First-principles data

Compound  Space group  Functional  Result
ordered Ba<sub>0.5</sub>Ca<sub>1.5</sub>Ge  Pmc2<sub>1</sub>  HSE06  theoretical smallest direct gap 0.71 eV; theoretical energy gap including spin-orbit interaction 0.70 eV
LaTiOSe<sub>2</sub>  C2/m  r²SCAN  size of the O NMR quadrupolar coupling C<sub>Q</sub> 0.310 MHz; highest ν<sub>NQR</sub>(O) 0.086 MHz
KBrF2  R-3m  r²SCAN  r2SCAN band gap without spin-orbit coupling 3.11 eV
KTbCr2O8  P212121  r²SCAN  O 2p orbital occupancy per atom 4.7; centroid of the occupied O 2p PDOS (E<sub>VBM</sub> = 0) -2.00 eV
PdTe<sub>5</sub>  P2/m  r2SCAN+rVV10  absorption cross section per unit volume of a small sphere in water from 400 to 700 nm 13 μm²/μm³; absorption cross section per unit volume of a small sphere in water from 700 to 1350 nm 1.9 μm²/μm³
HfZrRu  I4mm  r²SCAN  absorptive part ε<sub>2</sub> of the interband dielectric function averaged from 800 to 2500 nm 30
CaAgCoF<sub>6</sub>  Cc  r2SCAN+U  energy above the ground-state hull 69 meV atom⁻¹; D<sub>calc</sub> 4.14 g/cm^3
Zn<sub>2</sub>TiWO<sub>6</sub>  R3  r2SCAN+U shifted to the HSE06 gap  theoretical energy difference ΔE (absorption onset minus band gap) 0.32 eV; photon energy at which the direct absorption coefficient reaches 10 μm⁻¹ 1.82 eV; α at 589 nm (direct transitions only) 12 per μm; η<sub>max</sub> of an ideal 0.5 μm thick solar cell (direct transitions only) 22.3 %
CaPbTi<sub>2</sub>O<sub>6</sub>  Amm2  r2SCAN shifted to the HSE06 gap  RI (long-wavelength limit) 2.21; optical dielectric constant 4.87; refractive index n (λ = 589 nm) 2.28; optical birefringence (λ → ∞) 0.017; optical birefringence at 589 nm 0.011; Abbe number 24
NaBiWTeO<sub>8</sub>  I-4  r2SCAN shifted to the HSE06 gap with spin–orbit coupling  RI (long-wavelength limit) 2.12; optical dielectric constant 4.51; refractive index n (λ = 589 nm) 2.20; optical birefringence (λ → ∞) 0.025; optical birefringence at 589 nm 0.026; Abbe number 21
ZrPd<sub>14</sub>In  P4/mmm  r²SCAN  CIELAB lightness L* 82; a* value 1; CIELAB b* 1; chroma C* 1
Ag<sub>13</sub>Al<sub>2</sub>  P-1  r²SCAN  avg. Bader charge (Ag) -0.15 e; avg. Bader charge (Al) 0.99 e